Computed values

Q: What does r²SCAN give for Bi3RuNb12O36 (#6) (remark: the magnetic order is undecided)?
A: The net magnetization is 0.1 μB per atom.

Task: estimate the r²SCAN+rVV10 result for MgBe3Po2Te2 (#156).
Answer: net magnetization 0.0 μB per atom

Q: What does r²SCAN+rVV10 give for Cu3VTe2S2 (#35)?
A: The net magnetization is 0.0 μB per atom.

Q: What does r²SCAN give for BaLaAu3 (#63)?
A: The net magnetization is 0.0 μB per atom.